- SrTiO3 (space group P21/m), (100) surface, 16.1 Å film: HSE06 hybrid DFT calculated band gap 4.9 eV [measured: bulk SrTiO3 (cubic perovskite, Pm-3m): band gap = 3.2 eV]
- ZrNi3Ge2 (space group P63/mmc), (10-10) surface plane, film 10.3 angstroms in thickness: MS-PBEl calculated band gap 0.0 eV
- RhPt2Bi4 (space group C2/m), (001) surface plane, film 18.2 angstroms in thickness: HSE06 hybrid DFT calculated band gap 0.0 eV
- Ti3Cu (space group P4/mmm), (110) surface plane, film 4.0 angstroms in thickness: HSE06 hybrid DFT calculated band gap 0.0 eV
- Rb2KRhF6 (space group Fm-3m), (110) surface plane, film 12.6 angstroms in thickness: DFT (PBEsol) calculated band gap 1.8 eV
- CsRb3Ni2Bi4 (space group Amm2): HSE06 hybrid DFT calculated band gap 0.7 eV
- TaMoTe4 (space group Pmn21), freestanding sheet, 1 monolayer: DFT-LDA calculated band gap 0.0 eV
- HfRuSb (space group F-43m): r2SCAN meta-GGA calculated band gap 0.0 eV
- SrNi4Ga2 (space group I4/mcm), (101) surface plane, film 13.1 angstroms in thickness: HSE06 hybrid DFT calculated band gap 0.0 eV
- CaCuAs (space group I41md), (110) surface, 5.8 Å film: DFT (PBEsol) calculated band gap 0.6 eV
- TaNi2Al5 (space group I4/mmm): r2SCAN+rVV10 calculated band gap 0.0 eV
- MgCu2Zn4 (space group I4/mmm): DFT-LDA calculated band gap 0.0 eV